1. α-Al2O3 (space group R-3c), Cr on Al's site, charge -1, spin 2, about C1 symmetry, nucleus: O with 3 Al at 1.80 to 1.92 Å and 1 Cr at 2.20 Å, 2.2 Å from the atom with the most spin: PBEsol on HSE06 geometries ¹⁷O Fermi contact term -14.6 MHz, electron–nuclear dipolar coupling constant T for ¹⁷O (A∥ = A$_{iso}$ + 2T) -1.57 MHz, ¹⁷O quadrupolar coupling constant C$_Q$ 2.60 MHz, spin density integrated over the atom's Voronoi cell 0.066 electrons
2. baddeleyite (zirconium oxide), complex formed by zirconium-site gallium and zirconium-site gallium, charge -1, spin 1/2, about C1 symmetry, nucleus: O with 4 Zr at 2.15 to 2.29 Å, 2.85 Å from the atom with the most spin: PBEsol on HSE06 geometries (remark: this charge is never the stable one) ¹⁷O Fermi contact term -1.83 MHz, electron–nuclear dipolar coupling constant T for ¹⁷O (A∥ = A$_{iso}$ + 2T) -3.24 MHz, ¹⁷O quadrupolar coupling constant C$_Q$ 0.63 MHz, spin density integrated over the atom's Voronoi cell 0.018 electrons
3. hafnium dioxide (HfO$_2$) (space group Pca2$_1$, #29), complex formed by hafnium-site lanthanum and hafnium-site lanthanum, charge -1, spin 1/2, about C1 symmetry, nucleus: O with 3 Hf at 2.07 to 2.14 Å, 2.68 Å from the atom with the most spin: r2SCAN on HSE06 geometries (remark: this charge is never the stable one; the defect's images may have set the spin's place; the electron may be partly the host's own; in a test radical the isotropic part was over 25% off the all-electron value) ¹⁷O Fermi contact term -8.15 MHz, electron–nuclear dipolar coupling constant T for ¹⁷O (A∥ = A$_{iso}$ + 2T) -8.04 MHz